r2SCAN+rVV10 run on EuCuScTe₃ in Cmcm, no. 63 finished: E_VBM − E_VBM(opposite spin) = 0.38 eV, absolute difference between majority- and minority-spin CBM energies = 0.01 eV